DFT results

HSE06 run on Mg3Nb6O11 (P-3m1), Al substituting for Mg (6-fold site), 1 in 6 finished: theoretical maximum bandgap in the neighbourhood of the Fermi energy = 0.840 eV, theoretical E_LUMO − E_HOMO = 0.000 eV
LDA run on Al4SrO7 (No. 15), aluminum-site tantalum (TaAl) (site 2 of 2), 1 of 8 replaced (remark: doubtful: it includes the strain energy of another functional's geometry) finished: energy of substitution = 4.2 eV
MACE-MPA-0 (machine-learned potential) run on 3R-AlAgO2, oxygen-site sulfur (SO), 1 of 26 replaced finished: energy of substitution = 3.6 eV
rVV10 run on MoW3S6Se2 (No. 44), selenium-site tellurium (TeSe), 1 of 4 replaced finished: theoretical maximum bandgap in the neighbourhood of the Fermi energy = 0.660 eV, theoretical E_LUMO − E_HOMO = 0.660 eV
r2SCAN run on CoNb2 (No. 140) finished: density of states within about 0.2 eV of the Fermi energy = 0.865 states/eV per atom
HISS run on ReW3S2Se6 (No. 6), neutral tungsten vacancy (VW) (site 1 of 3), cell size N_atoms = 24 finished: density of states within about 0.4 eV of the Fermi energy = 0.316 states/eV per atom
HSE06 run on (0 1 0)-oriented NpLi2Na2O5 surface (No. 8), thickness t = 9.0 Å finished: magnetic moment per atom = 0.1 μB per atom
MS-B86bl run on Al3GaN2Sb2 (No. 35), antimony-site germanium (GeSb), 1 of 8 replaced (remark: doubtful: it includes the strain energy of another functional's geometry) finished: energy of substitution = 0.3 eV
HSE06 run on EuH2 (Pnma), (001) surface, 13.8 Å film finished: IP = 2.7 eV
r2SCAN run on (1 0 0)-oriented NiTlO3 surface (No. 62), thickness t = 10.6 Å finished: density of states within about 0.2 eV of the Fermi energy = 0.154 states/eV per atom, spin polarisation in the vicinity of the Fermi level = 97.39 %, maximum local spin moment = 0.945 μB
PBEsol run on V2Ta4C3 (No. 156), neutral interstitial tantalum (Ta_i), cell size N_atoms = 36 finished: density of states within about 0.4 eV of the Fermi energy = 0.490 states/eV per atom
PBEsol run on CdCu2GeSe2Te2 (No. 1) finished: mean atomic volume = 25 A^3/atom
EAM (force field) run on Mg2Zr2Ti (I4/mmm) finished: minimum optical phonon frequency ω_min at the Γ point (imaginary modes negative) = 85.70 1/cm
HSE06 run on (0 1 0)-oriented CuNiLaCa surface (No. 38), thickness t = 7.9 Å finished: theoretical electronic band gap = 0.0 eV
PBEsol run on InAgS2 (No. 160) finished: unit-cell edge length a = 3.832 Å, lattice parameter c = 20.16 Å
PBEsol run on Ca10N4Se3S (No. 1) finished: conduction-band effective mass = 0.30 mₑ
HSE06 run on delafossite CuAlO2 (R-3m), Hg substituting for Al, 1 in 7 finished: theoretical maximum bandgap in the neighbourhood of the Fermi energy = 2.257 eV, theoretical E_LUMO − E_HOMO = 0.000 eV, net spin magnetization integrated over the cell = 1 μB, maximum local spin moment = 0.179 μB
PBEsol run on FeBa3O4 (No. 167) finished: maximum local spin moment = 2.994 μB
optB88-vdW run on Ag6TeO6 (R-3) finished: theoretical maximum bandgap in the neighbourhood of the Fermi energy = 0.204 eV, theoretical E_LUMO − E_HOMO = 0.204 eV
v2-sregTM run on SmLiTe2 (No. 166) finished: maximum local spin moment = 5.179 μB
LDA run on Bi2Se3 (No. 167) finished: theoretical maximum bandgap in the neighbourhood of the Fermi energy = 0.499 eV, theoretical E_LUMO − E_HOMO = 0.499 eV [measured: Bi2Se3 (phase not stated): band gap = 0.3 eV (bulk, approximate)]
BEEF-vdW run on Sn3PtRu2Mg3 (No. 189) (remark: doubtful) finished: density of states within about 0.2 eV of the Fermi energy = 0.498 states/eV per atom
HSE06 run on (1 0 0)-oriented InRu3Sc2 surface (No. 65), thickness t = 6.6 Å finished: density of states within about 0.2 eV of the Fermi energy = 0.514 states/eV per atom
LDA run on SnSr2Ba2S5 (No. 8) finished: photon energy at which the absorption coefficient reaches 10 μm⁻¹ = 1.664 eV, n at 589 nm = 2.387, n at 193 nm = 1.896, 193 nm extinction coefficient = 1.591